Li2O (dilithium oxide) in Pnma | DFT-r2SCAN | mean phonon frequency (Li): 448 cm-1 | mean phonon frequency (O): 370 cm-1
CaSn2P2 in P6_3/mmc | r2SCAN+rVV10 (remark: has imaginary modes; without LO-TO splitting) | highest zone-center phonon: 333 cm⁻¹